First-principles data

Task: estimate the rev-vdW-DF2 result for Ge substituting for Si (site 4 of 5) in RuNi4Si10 in R-3m (10% Ge).
Answer: density of electronic states g(E) within roughly 0.4 eV on either side of the Fermi level 0.290 states/eV per atom

Task: estimate the SG4 result for a substitutional As impurity at the Si site (As_Si) (site 1 of 6) in C1 Ge1 Si6 in #25 (1 out of 48).
Answer: density of electronic states g(E) within roughly 0.4 eV on either side of the Fermi level 0.130 states/eV per atom

Task: estimate the r2SCAN result for Co1 La1 Pd1 Sb2 in #67.
Answer: density of electronic states g(E) within roughly 0.4 eV on either side of the Fermi level 0.468 states/eV per atom

Q: What does PBEsol give for Pt substituting for Ru in VRuCoSi3 in R3m (1 in 4)?
A: The density of electronic states g(E) within roughly 0.4 eV on either side of the Fermi level is 0.644 states/eV per atom.

Task: estimate the r2SCAN result for neutral Ta on the Mo site (Ta_Mo) (site 2 of 4) in Mo3 Ta1 in #123 (simulation box of 32 atoms).
Answer: density of electronic states g(E) within roughly 0.4 eV on either side of the Fermi level 0.478 states/eV per atom

Task: estimate the PBEsol result for a neutral native Y interstitial (Y_i) in Ge3 Y5 in #193 (simulation box of 32 atoms).
Answer: density of electronic states g(E) within roughly 0.4 eV on either side of the Fermi level 0.776 states/eV per atom

Q: What does PBEsol give for a substitutional Mg impurity at the Zn site (Mg_Zn) in Ag1 Zn2 Zr1 in #225 (1 out of 16)?
A: The density of electronic states g(E) within roughly 0.4 eV on either side of the Fermi level is 0.424 states/eV per atom.

Q: What does optB88-vdW give for Cs2AgPbCl6 in I4/m?
A: The density of electronic states g(E) within roughly 0.4 eV on either side of the Fermi level is 0.166 states/eV per atom.

Task: estimate the PBEsol result for a substitutional Hg impurity at the Al site (Hg_Al) in Al1 Mg4 Sn1 in #123 (1 out of 4).
Answer: density of electronic states g(E) within roughly 0.4 eV on either side of the Fermi level 0.335 states/eV per atom

Q: What does PBEsol give for a neutral C interstitial in Ag7Sn in Fm-3m (32-atom cell)?
A: The density of electronic states g(E) within roughly 0.4 eV on either side of the Fermi level is 0.274 states/eV per atom.

Task: estimate the rMS-RPBEl result for Pd substituting for Sn in Cu3Sn in P63/mmc (1 in 6).
Answer: density of electronic states g(E) within roughly 0.4 eV on either side of the Fermi level 0.300 states/eV per atom

Task: estimate the r2SCAN result for a substitutional Zr impurity at the Nb site (Zr_Nb) in Nb1 Si2 in #151 (1 out of 9).
Answer: density of electronic states g(E) within roughly 0.4 eV on either side of the Fermi level 0.286 states/eV per atom

Task: estimate the r2SCAN result for Hf6C3N2O in C2/m.
Answer: density of electronic states g(E) within roughly 0.4 eV on either side of the Fermi level 0.224 states/eV per atom

Task: estimate the r2SCAN result for Ni2 Ru2 W1 in #12.
Answer: density of electronic states g(E) within roughly 0.4 eV on either side of the Fermi level 1.042 states/eV per atom and formation energy referenced to the I4/m phases of WNi4 and WRu4 39.87 meV/atom

Q: What does PBEsol give for Cs substituting for Ba in BaPt4In in F-43m (1 in 4)?
A: The density of electronic states g(E) within roughly 0.4 eV on either side of the Fermi level is 0.444 states/eV per atom.

Task: estimate the PBEsol result for a substitutional Mn impurity at the Ag site (Mn_Ag) in Ag1 In1 Se2 in #166 (with 14.3% manganese) (remark: doubtful: the moment doesn't fit the electron count, so bands are partly filled on this k-mesh).
Answer: density of electronic states g(E) within roughly 0.4 eV on either side of the Fermi level 0.280 states/eV per atom, spin polarization near the Fermi level 15.73 %, total spin moment m_s of the cell 4.704 μ_B and largest single-site spin moment (m_max) 4.226 μ_B

Task: estimate the PBEsol result for the neutral H interstitial (H_i) in Al1 As4 In5 N2 in #156 (simulation box of 36 atoms).
Answer: density of electronic states g(E) within roughly 0.4 eV on either side of the Fermi level 0.132 states/eV per atom

Q: What does PBEsol give for Au1 Ca2 Ge4 Ir3 in #115?
A: The density of electronic states g(E) within roughly 0.4 eV on either side of the Fermi level is 0.548 states/eV per atom.

Q: What does optPBE-vdW give for a neutral native Cu interstitial (Cu_i) in Au1 Cu5 Sn4 in #1 (simulation box of 30 atoms)?
A: The density of electronic states g(E) within roughly 0.4 eV on either side of the Fermi level is 0.323 states/eV per atom.

Q: What does r2SCAN give for a substitutional Nb impurity at the Ti site (Nb_Ti) in Pd2 Ti1 Zn1 in #139 (1 out of 8) (remark: doubtful: the average over energy may be far from the value at the Fermi level itself, and can even change the other way)?
A: The density of electronic states g(E) within roughly 0.4 eV on either side of the Fermi level is 0.703 states/eV per atom.

Task: estimate the r²SCAN+SOC result for a substitutional Cd impurity at the Pd site (Cd_Pd) (site 1 of 2) in Nb1 Pd2 Si2 W1 in #11 (1 out of 8).
Answer: density of electronic states g(E) within roughly 0.4 eV on either side of the Fermi level 0.422 states/eV per atom

Task: estimate the SOGGA11 result for the neutral H interstitial (H_i) in Al1 Hf2 Nb1 in #63 (simulation box of 32 atoms).
Answer: density of electronic states g(E) within roughly 0.4 eV on either side of the Fermi level 0.905 states/eV per atom

Q: What does PBEsol give for a substitutional Al impurity at the Pt site (Al_Pt) (next to 11 Cu and 1 Pt) in Cu8 Pt3 in #12 (1 out of 9)?
A: The density of electronic states g(E) within roughly 0.4 eV on either side of the Fermi level is 0.358 states/eV per atom.

Task: estimate the HSE06 result for neutral In on the Bi site (In_Bi) in Au3 Bi1 In1 Sn1 in #146 (simulation box of 24 atoms).
Answer: density of electronic states g(E) within roughly 0.4 eV on either side of the Fermi level 0.366 states/eV per atom

Q: What does r²SCAN+SOC give for a neutral In vacancy (next to 12 Cu and 4 In) in HfCu8In3 in P3m1 (36-atom cell)?
A: The density of electronic states g(E) within roughly 0.4 eV on either side of the Fermi level is 0.284 states/eV per atom.

Task: estimate the MS0 result for Nb7 Ru1 in #139.
Answer: density of electronic states g(E) within roughly 0.4 eV on either side of the Fermi level 0.868 states/eV per atom

Q: What does HSE12 give for Li substituting for Ru in Ru2Al3 in I4/mmm (25% Li)?
A: The density of electronic states g(E) within roughly 0.4 eV on either side of the Fermi level is 0.231 states/eV per atom.

Q: What does r²SCAN+D3(BJ) give for a neutral As monovacancy (V_As) (site 3 of 4) in As8 Te3 in #12 (simulation box of 33 atoms)?
A: The density of electronic states g(E) within roughly 0.4 eV on either side of the Fermi level is 0.319 states/eV per atom.

Q: What does OFR2 give for neutral Al on the Ti site (Al_Ti) in Al3 Ir2 Ni1 Ti3 in #189 (simulation box of 27 atoms) (remark: doubtful: the average over energy may be far from the value at the Fermi level itself, and can even change the other way)?
A: The density of electronic states g(E) within roughly 0.4 eV on either side of the Fermi level is 0.450 states/eV per atom.

Q: What does r2SCAN give for a neutral Sr monovacancy (V_Sr) in Ag2 Si2 Sr1 in #139 (simulation box of 25 atoms)?
A: The density of electronic states g(E) within roughly 0.4 eV on either side of the Fermi level is 0.349 states/eV per atom.

Task: estimate the GFN1-xTB (tight binding) result for a substitutional C impurity at the S site (C_S) (4-fold site) in Nb3 S4 in #176 (with 6.25% carbon).
Answer: density of electronic states g(E) within roughly 0.4 eV on either side of the Fermi level 0.927 states/eV per atom

Task: estimate the HSE06 result for Au1 In4 Pd7 in #8 (short dopant–dopant distance).
Answer: density of electronic states g(E) within roughly 0.4 eV on either side of the Fermi level 0.275 states/eV per atom